Crystal & Symmetry & Theory & Result \\
\hline
Ga$_7$NP$_6$ & I-4m2, #119 & PET-OMAD-S (machine-learned potential) & shear modulus (Hill average) 49.61 GPa; Young's modulus (Hill average) 125.0 GPa; elastic constant C11 160.8 GPa; elastic constant C12 36.78 GPa; elastic constant C13 63.78 GPa; elastic constant C33 132.4 GPa \\
Sc$_2$ZrGa & Pmmm, #47 & PET-OMat-S (machine-learned potential) & shear modulus (Hill average) 29.02 GPa; Young's modulus (Hill average) 76.04 GPa; Poisson's ratio (Hill average) 0.310; longitudinal speed of sound in a polycrystal 4.630 km/s; transverse speed of sound in a polycrystal 2.429 km/s; elastic Debye temperature 292.4 K \\